cubic SrCa3Ni in Pm-3m / r2SCAN meta-GGA / position of the reflectivity dip 550 nm / reflectance at the dip minimum 53 %
Ca7Pt2Au2 in Imm2 / r2SCAN meta-GGA / real part ε1 of the complex permittivity for 633 nm light -11 / imaginary part of the dielectric function at 633 nm 11